gas-phase reaction In(acac)3 + HF → InF(acac)2 + Hacac, acac: acetylacetonato
functional: ωB97M-V//PBE0-D3(BJ)
remark: not checked against measurements
molar enthalpy of reaction, Δ_rH_m, at 298 K: 39.5 kJ mol⁻¹
reaction Gibbs energy, ΔrG, at T = 298 K and p = 1 bar: 19 kJ mol⁻¹
reaction Gibbs energy, ΔrG, at T = 500 K and p = 1 bar: 5 kJ mol⁻¹
reaction Gibbs energy, ΔrG, at T = 700 K and p = 1 bar: -9 kJ mol⁻¹

the gas-phase reaction TiCp(OMe)3 + H2 → TiH(OMe)3 + CpH
functional: ωB97M-V//PBE0-D3(BJ)
remark: not checked against measurements
molar enthalpy of reaction, Δ_rH_m, at 298 K: 127.9 kJ mol⁻¹
reaction Gibbs energy, ΔrG, at T = 298 K and p = 1 bar: 107 kJ mol⁻¹
reaction Gibbs energy, ΔrG, at T = 500 K and p = 1 bar: 94 kJ mol⁻¹
reaction Gibbs energy, ΔrG, at T = 700 K and p = 1 bar: 83 kJ mol⁻¹